First-principles data

potassium barium vanadium oxide (K4BaV6O18) [R3c, no. 161] by r2SCAN + spin-orbit coupling -> spin-splitting energy ΔE (VB) 0.00 meV, spin-orbit-induced spin splitting in the conduction band 1 meV
francium cobalt iron fluoride (FrCoFeF6) [Imma, no. 74] by r2SCAN+U -> Co 3d orbital occupancy per atom 7.1, band center ε_3d − E_VBM of occupied Co states -2.16 eV, Fe 3d orbital occupancy per atom 5.5, band center ε_3d − E_VBM of occupied Fe states -7.04 eV, F 2p orbital occupancy per atom 5.7, band center ε_2p − E_VBM of occupied F states -4.24 eV
beryllium cadmium tin phosphide (BeCdSn2P4) [I-4, no. 82] by r2SCAN -> mean atoms-in-molecules (AIM) basin volume for Be 2.5 Å^3, mean atoms-in-molecules (AIM) basin volume for Cd 20.9 Å^3, mean atoms-in-molecules (AIM) basin volume for Sn 22.0 Å^3, mean atoms-in-molecules (AIM) basin volume for P 28.2 Å^3
Ta-V-Mo compound Ta6VMo [I4/mmm, no. 139] by r2SCAN -> principal component of the electric field gradient at the vanadium site 0.63 ×10²¹ V/m², η of the EFG at V 0.25, modulus of the vanadium nuclear quadrupole coupling e²Qq/h 0.794 MHz, V NQR frequency ν_NQR (highest line) 0.169 MHz, principal component of the electric field gradient at the molybdenum site -1.98 ×10²¹ V/m², η of the EFG at Mo 0.04
Sc-Ru-Au compound Sc5Ru4Au [P4/mmm, no. 123] by r2SCAN -> (ρλ)_max (worst transport axis) 14.2 ×10⁻¹⁶ Ω m²
La5ZnTe4 [I4/m] by r2SCAN+rVV10 -> shear modulus G 28.3 GPa, modulus of elasticity 72.8 GPa, Poisson ratio 0.29, density ρ 6.36 g/cm³, B 57.0 GPa, A_U 2.7
Cs5AtBr4 [Immm, no. 71] by r2SCAN+rVV10 -> VB1–VB2 splitting 0.00 eV
indium tin sulfide (InSn2S4) [Cmmm, no. 65] by r2SCAN -> In 5s orbital occupancy per atom 0.9, occupied In 5s band center relative to the Fermi level -6.63 eV, In 5p orbital occupancy per atom 1.5, Sn 5s orbital occupancy per atom 1.7, occupied Sn 5s band center relative to the Fermi level -6.09 eV, Sn 5p orbital occupancy per atom 1.7
Sr-Mg-Cu-Ga compound SrMgCu2Ga2 [P-3m1, no. 164] by r2SCAN -> reflection dip wavelength λ_dip 540 nm, reflectance at the dip 47 %
titanium tin sulfide (Ti3Sn5S12) [Pm, no. 6] by r2SCAN+rVV10 -> m_h* normal to the bc plane 0.51 mₑ, m*_h,b 0.77 mₑ, hole effective mass along the c axis 1.6 mₑ
Y-Rh-Ir-In compound YRhIrIn [F-43m, no. 216] by r2SCAN -> average QTAIM charge of Y 1.67 e, average QTAIM charge of Rh -0.82 e, average QTAIM charge of Ir -1.38 e, average QTAIM charge of In 0.53 e
SrBO3H [P21/c, no. 14] by HSE06 -> calculated energy gap 6.23 eV